Ba$_{2}$NbTiO$_{6}$ in P4/mmm by DFT (PBE) => compression modulus 164 GPa